Calculations on Mg₂Sc₆O (space group Fm3̄m) (at 1.5 GPa) with MS-B86bl yield a calculated band gap Eg of 0.00 eV. Calculations on AgNa₂Cl₃ (space group P3̄m1) (on the lattice of KNa2Cl3) with PBEsol0 yield a calculated band gap Eg of 4.74 eV. With DFT (PBEsol), we obtain for Rb2LiPF6 (space group Fm-3m) a calculated band gap Eg of 3.97 eV. With mTASK, we obtain for SrAg₂Se₂ (space group C2/c) a calculated band gap Eg of 1.48 eV. Calculations on In₆P₃AsSb₂ (space group P3m1) (+1% uniaxial strain along [0001]) with HSE06 hybrid DFT yield a calculated band gap Eg of 0.00 eV. Calculations on Cr2OSBr2 (space group Pmmn) (at 1 GPa) with HSE06 hybrid DFT yield a calculated band gap Eg of 2.13 eV. With DFT (PBEsol), we obtain for Mg₅Pd₄Pt (space group P4/mmm) (+3.38% shear strain between [100] and [001]) a calculated band gap Eg of 0.00 eV. Calculations on LaP (space group Fm-3m) (on the lattice of AmP) with AM05 yield a calculated band gap Eg of 0.00 eV.